compound & space group & theory & resistivity–mean free path product along the worst axis [×10⁻¹⁶ Ω m²] \\
\hline
monoclinic Ga$_4$IrMg & C2/m, #12 & DFT-r2SCAN & 43.5 \\